Computed values

[MACE-MPA-0 (machine-learned potential)] TiCo2Al5 [P2/m, No. 10] (remark: without LO-TO splitting): highest-frequency Γ mode without LO–TO splitting = 367 cm⁻¹
[HSE] LiScRhPt [F-43m, No. 216]: calculated electronic band gap = 0.0 eV
[HSE] NiPbH6 [R-3m, No. 166], +2.4% equibiaxial strain in (10-10): calculated minimum vertical band gap = 3.081 eV, elastic strain energy = 2.277 meV/atom, mean in-plane normal stress in the tension-positive convention = 1.879 GPa
[optB88-vdW] Ge5SnS5Se [P3m1, No. 156], pressurized to 6 GPa: calculated electronic band gap = 0.0 eV
[r²SCAN] Ca3Au2Zn2Sb4 [P-3m1, No. 164], -2.4% equibiaxial strain in (0001): D(E) averaged from about 0.4 eV below to about 0.4 eV above EF = 0.151 states/eV per atom, elastic strain energy = 15.25 meV/atom, mean in-plane normal stress in the tension-positive convention = -3.997 GPa
[HSE12] Fe2Ni [P-3m1]: calculated electronic band gap = 0.0 eV
[r2SCAN+SOC] Ti3Sn [Pm-3m, No. 221], -1.6% equibiaxial strain in (001): mean Fermi speed = 1.902 10⁵ m/s, elastic strain energy = 2.942 meV/atom, mean in-plane normal stress in the tension-positive convention = -1.455 GPa
[DFT-LDA] HfTi2Se6 [P-31m, No. 162], ordering with P-31m symmetry, 33% of pairs unlike: calculated electronic band gap = 0.0 eV